The (112̄0) face of LaIrAs₂ (#166) (4.1 Å thick film) was studied in DFT (r2SCAN), where its density of states N(E) averaged over approximately EF ± 0.2 eV equals 0.755 states/eV per atom.

A (010)-oriented film of Ir₂MnTe₆ (ca. 8 Å thick, in the ordered crystal's own setting, outermost Ir sites occupied by Rh) was studied in BEEF-vdW, where its density of states N(E) averaged over approximately EF ± 0.2 eV equals 0.582 states/eV per atom, its spin polarisation of the electronic states near the Fermi level equals -0.33 % and its max. atomic spin moment ms equals 3.227 Bohr magnetons.